Computed values

- YIrP in #187: PET-OMat-S (machine-learned potential) formation energy -1.17 eV atom⁻¹
- Ru$_{4}$IrNi in #156: r²SCAN+rVV10 formation energy 0.06 eV atom⁻¹
- Sr$_{6}$Pt$_{2}$Au in #162: vdW-DF3-opt1 formation energy -0.63 eV atom⁻¹
- Hf$_{4}$C$_{3}$S in #65: HSE (remark: doubtful: it includes the strain energy of another functional's geometry) formation energy -1.18 eV atom⁻¹
- Mg2SnS4 in I-42m: HSE formation energy -1.04 eV atom⁻¹
- LiZrPt$_{2}$ in #123: GGA-PBEsol formation energy -0.87 eV atom⁻¹
- Ba8LaYSe10 in P4: r²SCAN formation energy -2.30 eV atom⁻¹
- SnZrBr$_{6}$ in #12: r²SCAN+D3(BJ) formation energy -1.50 eV atom⁻¹
- MoZr$_{2}$Se$_{3}$Te$_{3}$ in #156: rev-vdW-DF2 formation energy -0.74 eV atom⁻¹
- Ce$_{2}$CuAgO$_{2}$S$_{2}$ in #11: optPBE-vdW (remark: doubtful: it includes the strain energy of another functional's geometry) formation energy -2.06 eV atom⁻¹
- MnPd$_{2}$Li in #225: RPA@PBEsol (remark: doubtful: it includes the strain energy of another functional's geometry) formation energy -0.43 eV atom⁻¹
- Nb3Ta5 in P4/mmm: BLYP (remark: doubtful: it includes the strain energy of another functional's geometry) formation energy 0.02 eV atom⁻¹